- trigonal GeSi5C6 (P3m1): PBE+D3 theoretical widest gap near the Fermi level 1.755 eV, theoretical gap between filled and empty levels 1.755 eV
- trigonal Mo2SSe3 (P3m1), substitutional As impurity at the Se site (site 1 of 3), 1 of 12 replaced: r2SCAN+D3(BJ) theoretical widest gap near the Fermi level 0.456 eV, theoretical gap between filled and empty levels 0.000 eV
- Ba2ZrPbO6 (Fm-3m): PBE0@PBE theoretical widest gap near the Fermi level 4.665 eV, theoretical gap between filled and empty levels 4.665 eV
- hexagonal NbSeTe (P6_3mc), ultrathin sheet, 4 layers thick: rev-vdW-DF2 (remark: doubtful) work function 5.3 eV